Bi segregated at the Σ9 (221)[1-10] symmetric tilt grain boundary in fcc Au, substitutional at an Au site 1.8 Å from the GB plane, one solute per 0.77 nm² by r2SCAN meta-GGA (remark: this method missed its lab check) => segregation energy relative to a substitutional site in bulk Au (negative = favorable segregation) -0.32 eV